In7Te in Fm-3m, #225, [111] axis strained by +1.6%, remaining dimensions unchanged by r2SCAN -> mean distance to the nearest neighbour 3.400 Å, shortest distance from Te to its first shell of neighbours 3.400 Å, longest distance from Te to its first shell of neighbours 3.437 Å
LuCoF5 in C2/c, #15 by PBEsol -> largest spin moment on one atom 2.626 μB
La6SiC2I6 in C2/m, #12, keeping the Y6SiC2I6 lattice by r²SCAN+D3(BJ) -> calculated band gap 0.21 eV
Tl2TeO2F4 in I4/m, #87 by LDA -> mean electron effective mass 0.88 m_e
Pd2Se3 in R-3, #148, keeping the Pd2Te3 lattice by MS-PBEl -> density of states within about 0.2 eV of the Fermi level 0.485 states/eV per atom
HfTi3P2 in I4mm, #107 by PBEsol -> density of states within about 0.2 eV of the Fermi level 0.544 states/eV per atom, shear modulus (Hill average) 90.43 GPa, Young's modulus (Hill average) 229.7 GPa, elastic constant C11 242.3 GPa, elastic constant C12 143.2 GPa, elastic constant C13 98.58 GPa
MgAl2O4 in Cmcm, +1.2% biaxial strain in the (001) plane by PBEsol -> energy relative to the unstrained cell 3.335 meV/atom, mean in-plane stress, positive in tension 5.144 GPa
NbRu2Ag in P4/mmm, #123 by SCAN+rVV10 -> calculated band gap 0.00 eV